Q: What does r2SCAN+rVV10 give for C<sub>19</sub>H<sub>15</sub>NOS<sub>2</sub> [P2<sub>1</sub>, monoclinic]?
A: The N 2p PDOS per atom integrated over occupied states is 3.5, the band center ε_2p − E<sub>VBM</sub> of occupied N states is -5.89 eV, the S 3p PDOS per atom integrated over occupied states is 3.9 and the band center ε_3p − E<sub>VBM</sub> of occupied S states is -2.68 eV.